DFT results

| compound | space group | system | functional | remark | result |
|---|---|---|---|---|---|
| isolated slab with 8 metal-atom layers built from bulk P21/c ZrO2 in the (110) orientation | - | with 3 × (O added as a peroxide) on each face per 39 Å² cell | r2SCAN+rVV10 | not checked against measurements | mean cation Bader charge in cation layer 1 (counted from the surface, mean of both faces) 2.62 e; mean cation Bader charge in cation layer 2 (counted from the surface, mean of both faces) 2.66 e; mean cation Bader charge in cation layer 3 (counted from the surface, mean of both faces) 2.67 e; mean cation Bader charge in cation layer 4 (counted from the surface, mean of both faces) 2.67 e |
| a-InGaZnO4 | - | O atom (bonded to 1 In, 2 Ga and 1 Zn at 1.90 to 2.20 Å), defect-free, quenched sample 4 | DFT (r2SCAN) | such values missed their lab check; a learned potential made the glass | quadrupole coupling C_Q of ¹⁷O -2.45 MHz; field-gradient asymmetry η 0.69 |
| gas-phase reaction MoOCl3 + SiH4 → Mo(O)HCl2 + SiH3Cl | - | - | ωB97M-V//PBE0-D3(BJ) | not checked against measurements | reaction enthalpy at 298 K -1.2 kJ/mol; Gibbs energy of reaction at 298 K and 1 bar -5 kJ/mol; Gibbs energy of reaction at 500 K and 1 bar -9 kJ/mol; Gibbs energy of reaction at 700 K and 1 bar -14 kJ/mol |
| the aqueous cleavage of the Ge-S bond of Ge(OH)3-SGeH3 (a cluster model of sulfur-passivated germanium) by H3PO4 | - | 3 further explicit waters, etchant at 1 mol/L, a second alternative to the lowest path found, associative path | LC-ωPBE-D3(BJ)/SMD//B3LYP-D4 | this method missed its lab check | Gibbs energy barrier at 25 °C (largest rise from the reactants or any minimum reached first) 95.9 kJ/mol |
| 4H-SiC | No. 186 | O_C–O_C center, 4H polytype, charge +1, spin 1/2, on the hexagonal site of C and the hexagonal site of C, about C1 symmetry, nucleus: Si with 1 O at 1.68 Å, 2 C at 1.87 to 1.88 Å and 1 Si at 2.36 Å, 3.06 Å from the atom with the most spin | hybrid DFT (HSE06) | this charge is never the stable one | net spin on the atom (in its Voronoi cell) 0.081 electrons; net s spin on the atom (in its PAW sphere) 0.006 electrons; net p spin on the atom (in its PAW sphere) 0.026 electrons; net d spin on the atom (in its PAW sphere) 0.004 electrons |
| Ru1 Si1 | No. 221 | V_Ru^0, removed Ru referred to the pure element | DFT (r2SCAN) | not checked against measurements | formation energy 1.98 eV |
| amorphous SiO2 with 4.1 OH/nm² | - | band of the symmetric N-C stretch of CH3 bonded to N (mixed with the rock of CH3 bonded to N; one mode per cell) at the reacting site before the step O-H* + O-SiMe2(NMe2)* → (O)2SiMe2* + HNMe2 (earlier: SiMe2(NMe2)2 binds at O-H and loses NMe2 as HNMe2), 1.5 nm² cell | DFT-PBEsol | not checked against measurements; one small patch, and a learned potential made the glass; rough, from few k-points | infrared intensity (per cell, summed over both in-plane directions) 86 km/mol |
| a-InZnO (In:Zn = 1:5) | - | Zn atom (neighbours O at 1.92, 1.99 and 1.99 Å; H at 1.78 Å; nearest metal Zn at 2.83 Å; 1.78 Å from the defect) at interstitial H (charge 0; as H on metal; nearest metals Zn at 1.6 Å, Zn at 1.8 Å, In at 2.7 Å, Zn at 2.9 Å and Zn at 2.9 Å) | HSE06 on r2SCAN geometries | a learned potential made the glass; the structure isn't a minimum in HSE06; the isotropic part lacks core polarization; this form is never the stable one in HSE06 | isotropic ⁶⁷Zn hyperfine coupling -25.6 MHz; principal ⁶⁷Zn hyperfine value (smallest in size) -12.6 MHz; principal ⁶⁷Zn hyperfine value (middle in size) -30.9 MHz; principal ⁶⁷Zn hyperfine value (largest in size) -33.4 MHz |
| sapphire (Al2O3) | - | Pb_Al, charge +1 | DFT (r2SCAN) | - | on-site force constant of Pb (softest direction) 25.3 eV/Å²; on-site force constant of Pb (intermediate direction) 37.2 eV/Å²; on-site force constant of Pb (stiffest direction) 37.2 eV/Å² |
| gas-phase DEA pathway of GeCl2(PH3) with GeCl2⁻ as the ionic fragment and PH3 as the neutral fragment | - | - | PBE0-D3(BJ)//ωB97X-D3(BJ) | not checked against measurements | thermochemical threshold energy at 0 K -1.00 eV |
| Hf0.5Zr0.5O2 (polar orthorhombic, Pca2_1) co-doped with La on 3.12% and Al on 3.12% of cation sites, with charge-compensating vacancies on 1.56% of the O sublattice | - | stress-free, one quasi-random Hf15Zr15LaAlO63 cell | hybrid DFT (HSE06) | not checked against measurements | Hill bulk modulus 196 GPa; Hill shear modulus 105 GPa |
| decomposition of chemisorbed or physisorbed CH3CH2CHC to surface-bound CH3CHCHC and H on Al/Ir-terminated IrAl(110) | - | - | RPBE//rev-vdW-DF2 | - | activation barrier from the adsorbed reactant 0.78 eV |
| CH3CHC on the N/Ti-terminated (100) surface of TiN | - | - | r2SCAN+rVV10//rev-vdW-DF2 | the same calculation in rev-vdW-DF2 missed its lab check | formation energy (against CH4(g) and H2(g)) 4.08 eV |
| the aqueous equilibrium [Cu(H2O)4]⁺ + NCS⁻ ⇌ [Cu(NCS)(H2O)3] + H2O | - | ligand, in any protonation state: thiocyanate | ωB97M-V/SMD//B3LYP-D4 with no outer waters | this method missed its lab check; the method's mean absolute error on like measurements is 8.1 log units | log10 of the binding constant at 25 °C 8.0; standard Gibbs energy of reaction at 25 °C -45.8 kJ/mol |
| amorphous HfO2 with 6.7 OH per nm² | - | reaction C4H4N* + H2O → pyrrole + OH* at a full inhibitor layer of pyrrole (bound by pyrrole + OH* → C4H4N* + H2O; 3.3 per nm²), 1.19 nm² cell, gas at 10 Pa | transition-state theory on optB88-vdW//r2SCAN+rVV10 | r2SCAN+rVV10 missed its lab check on layers' densities and losses; a higher saddle may lie on the way; one patch of a glass that a learned potential made; the loss may only thin the layer | log10 of the net rate per site in s⁻¹, ignoring competing reactions (150 °C) 4.0; log10 of the net rate per site in s⁻¹, ignoring competing reactions (250 °C) 3.4; log10 of the net rate per site in s⁻¹, ignoring competing reactions (350 °C) 2.9; log10 of the net rate per site in s⁻¹, ignoring competing reactions (450 °C) 2.5 |
| reaction LaI2(OH)(g) + e⁻ → LaI(OH)⁺(g) + I⁻(g) + e⁻ | - | - | r2SCAN-D4//ωB97X-D3(BJ) | not checked against measurements | thermochemical threshold energy at 0 K 6.35 eV |
| a-InZnO (In:Zn = 1:3) | - | O atom (neighbours In at 2.13 Å (which has 6 O), In at 2.15 Å (6 O), In at 2.16 Å (6 O), Zn at 2.28 Å (3 O); 3.62 Å from the defect) at an O vacancy (charge 0; the missing O was bonded to 1 In and 3 Zn; nearest metals Zn at 1.7 Å, Zn at 1.9 Å, In at 2.2 Å, Zn at 2.4 Å and Zn at 3.1 Å), 1 eV broadening, energy scale calibrated to ZnO's measured peak | r2SCAN with half a core hole | such values missed their lab check; a learned potential made the glass; it may ionize in a larger cell | onset of the O K-edge absorption (where the cross-section reaches 0.25 Mb) 531.22 eV; centroid of the O K-edge absorption (over 528 to 548 eV) 538.25 eV; peak energy of the O K-edge absorption (1st of 3 peaks) 533.9 eV; peak energy of the O K-edge absorption (2nd of 3 peaks) 537.8 eV; peak energy of the O K-edge absorption (3rd of 3 peaks) 539.6 eV |
| single Mo atom on unsupported 1H-phase WS2 monolayer with one substitutional O at an upper-face S site | - | where it lands from above | r2SCAN+rVV10 | - | Bader charge of Mo 0.99 e; Hirshfeld moment of Mo 3.12 μB; net spin moment 4 μB; shortest Mo-O distance 1.93 Å; shortest Mo-S distance 2.52 Å; shortest Mo-W distance 2.71 Å |
| monoclinic (P21/c) ZrO2 with Al on 6.25% of the cation sites and F on 3.12% of the anion sites | - | stress-free, one quasi-random Zr30Al2O62F2 cell | DFT-PBEsol | not checked against measurements | mean optical permittivity 5.13 |
| Ti(C10H19BN)Cl3 (solid) | - | molecular crystal, space group P21/c, 4 formula units per primitive cell | rev-vdW-DF2 | - | mean Ti-Cl bond length 2.250 Å; mean Ti-B bond length 2.524 Å; mean Ti-C bond length 2.339 Å; mean Ti-N bond length 2.338 Å; shortest intermolecular Cl-H contact 2.59 Å; shortest intermolecular Cl-C contact 3.43 Å |
| (111)-oriented Si slab with each top Si atom singly terminated by Cl | - | recoil ejection of Cl from the surface, kick along the outward normal to the Cl atom, which has 1 Cl-Si bond to the surface and is outermost, 1.15 nm² cell at 0 K | DFT (r2SCAN) | this method missed its lab check on differences between elements' cohesive energies | frozen-atom removal energy (to take neutral Cl far away with every atom frozen) 4.02 eV |
| O1 Zn1 | - | V_Zn, charge +1, spin 3/2, about C3v symmetry, nucleus: Zn with 4 O at 1.94 to 2.01 Å, 2.01 Å from the atom with the most spin, mean of 3 alike | r2SCAN on HSE06 geometries | - | quadrupole coupling eQVzz/h of ⁶⁷Zn 12.4 MHz; net spin on the atom (in its Voronoi cell) 0.018 electrons |
| gas-phase ion-pair formation e⁻ + InMe(NMe3) → InMe⁻ + NMe3⁺ + e⁻ | - | - | CCSD(T)//ωB97X-D3(BJ) | not checked against measurements | thermochemical threshold energy at 0 K 8.17 eV |
| Al0.75Sc0.25N, layered hexagonal, buckling suppressed by constraint, B dopant on 8.33% of cation sites | - | stress-free, one quasi-random Al32Sc12B4N48 cell | HSE06 on r2SCAN+rVV10 geometries | not checked against measurements | energy relative to the wurtzite phase 156.3 meV per formula unit |